Q: What does DFT (r2SCAN) give for N_O in a-In$_2$O$_3$ (at an O site with original In–O bond lengths of 2.09, 2.14 and 2.17 Å, E$_F$ at the CBM, referenced to ½N$_2$ and ½O$_2$) (remark: a learned potential made the glass; not checked against measurements, and a related check on crystals missed; a single hole may be bound too weakly; one site in one model)?
A: The defect formation energy E^f[X^q] for q = 0 is 4.36 eV.